First-principles data

4H-carborundum (space group P6_3mc), C_Si–Mg_Si, 4H polytype, charge 0, spin 1, on the hexagonal site of Si and the quasi-cubic site of Si, about C1 symmetry, nucleus: C with 3 Si at 1.85 to 1.86 Å, with the most spin / HSE06 (remark: the ground state is unsure) / smallest-magnitude principal value of the ¹³C hyperfine tensor: 14.6 MHz / intermediate-magnitude principal value of the ¹³C hyperfine tensor: 19.7 MHz / largest-magnitude principal value of the ¹³C hyperfine tensor: 107 MHz / core contribution to A_iso(¹³C): -37.6 MHz
C (space group Fd-3m), Mg on C's site next to a vacancy of C, charge +1, spin 3/2, about C2h symmetry, nucleus: C with 4 C at 1.53 to 1.56 Å, 4.46 Å from the atom with the most spin, mean of 4 alike / HSE06 (remark: a state with opposed spins is lower; the ground state is unsure) / smallest-magnitude principal value of the ¹³C hyperfine tensor: 4.23 MHz / intermediate-magnitude principal value of the ¹³C hyperfine tensor: 4.31 MHz / largest-magnitude principal value of the ¹³C hyperfine tensor: 6.63 MHz / core contribution to A_iso(¹³C): -0.70 MHz